[PBEsol] Ge2BiSb3Te4Se4 (Cm, #8): formation energy from the elements = -0.1 eV per atom
[PET-OMat-S (machine-learned potential)] Al2Pd3 (I4/mmm, #139): formation energy from the elements = -0.8 eV per atom
[r2SCAN] TiMo3C4 (P-6m2, #187) (remark: doubtful: it includes the strain energy of another functional's geometry): formation energy from the elements = -0.1 eV per atom
[PBE] W2MoReS8, free-standing 2D crystal (remark: doubtful: it includes the strain energy of another functional's geometry): formation energy from the elements = -0.7 eV per atom